Computed values

We ran HSE on Os in an interstitial position in silicon (charge -1, spin 1/2, about D2d symmetry, nucleus: Si with 4 Si at 2.35 to 2.36 Å, 5.95 Å from the atom with the most spin, mean of 8 alike) and found that its atomic spin population (Voronoi partitioning) is 0.005 electrons, its s contribution to the site's PAW-sphere spin magnetisation is 0.001 electrons and its p-projected spin magnetization within the atom's PAW sphere is 0.002 electrons.